Crystal & Symmetry & Case & Functional & Remark & Result \\
\hline
W4MoN5 & P-6m2 & O substituting for N (site 1 of 3), 1 in 20 & r2SCAN & - & unit-cell edge length a 2.856 Å; unit cell dimension c 14.64 Å; mean dopant–neighbour distance over the 6 closest atoms 2.310 Å; change in average atomic volume 1.080 % \\
LuPdIn & P31m, trigonal & neutral antisite palladium on the lutetium sublattice (PdLu), pure-element reservoirs, 27-atom supercell & PBEsol & - & ΔE$_{f}$ 1.54 eV \\
B$_{2}$NP & P3m1, trigonal & (11$\bar{2}$0) surface, slab thickness = 7.2 Å & PBEsol & - & calculated band gap 0.95 eV \\
Sn$_{3}$S$_{2}$Se$_{4}$ & Cm, monoclinic & nanosheet, layer number N = 1 & HSE06@PBE & doubtful & conduction band minimum below the vacuum level 4.93 eV \\